When an isolated pair of neutral Na and Au atoms (lowest electronic state found, relative to the separate atoms) is calculated with scalar-relativistic MP2 (remark: not checked against measurements), the interatomic potential at 0.5 Å is 1306.0 eV, the interatomic potential at 0.6 Å is 725.3 eV, the interatomic potential at 0.7 Å is 428.3 eV, the interatomic potential at 0.8 Å is 263.2 eV, the interatomic potential at 0.9 Å is 166.3 eV and the interatomic potential at 1 Å is 107.0 eV.
We ran optB88-vdW//rev-vdW-DF2 on orthorhombic PtF6 (Pnma) (remark: not checked against measurements; open d shells are described poorly without a U) and found that its E_f is -1.23 eV atom⁻¹.